PBE gives LaLuCu2O4 [C2/m] a Lu-site bond length averaged over the 6 nearest neighbours of 2.258 Å.